Calculated properties

reaction Ir(Me-amd)(CO)2* → Ir(CH3NC(CH3)NCH2)(CO)2* + H* on Ir(111) precovered with 1.9 Me-amd per nm², 1.61 nm² cell, Me-amd: N,N'-dimethylacetamidinate by r2SCAN+rVV10//rev-vdW-DF2 (remark: the same calculation in rev-vdW-DF2 missed its lab check on clean surfaces' barriers) => reaction barrier measured from the adsorbed reactant 0.60 eV, energy of the activated complex relative to the reactant in the gas phase -3.17 eV, transition-state destabilization relative to the clean surface, both energies referenced to the gas (positive = less stable) 0.39 eV
the reaction Si3H8* → SiH3SiH2SiH2* + H* on Ni-terminated δ-Ni2Si(100) (axes b < a < c) precovered with 5.7 Cl per nm², 1.05 nm² cell by r2SCAN+rVV10//rev-vdW-DF2 (remark: the same calculation in rev-vdW-DF2 missed its lab check on clean surfaces' barriers; an adsorbed state may be short-lived; it may split as it lands) => reaction barrier measured from the adsorbed reactant 0.01 eV